hydroxylated alpha-Al2O3 (0001) carrying 15.3 × 10¹⁴ bridging OH/cm², band of the O-H stretch of weakly hydrogen-bonded OH bonded to two Al (2 modes per cell) at the reacting site after the step O-H* + HfCl4 → O-HfCl3* + HCl, lateral cell size 1.4 nm²
functional: GGA-PBEsol
remark: not checked against measurements; the product may have lower forms
per-cell infrared absorption intensity for light polarized normal to the surface: 230 km/mol